Computed values

formula & system & theory & remark & segregation energy relative to a substitutional site in bulk Mo (negative = favorable segregation) [eV] \\
\hline
V-doped Σ11 (332)[1$\bar{1}$0] symmetric tilt grain boundary in bcc Mo & solute on the Mo site 3.8 Å away from the interface plane, boundary area of 0.93 nm² per solute atom & r2SCAN & this method missed its lab check & 0.11 \\